Calculated properties

LDA predicts that the (100) surface of Ti2Ir (I4/mmm) (7.6 Å film) has a near-Fermi-level density of states (DOS, window half-width ≈ 0.2 eV) of 1.165 states/eV per atom.